r2SCAN run on Zr6GeP2 (P-62m) finished: E_f = -1.01 eV/atom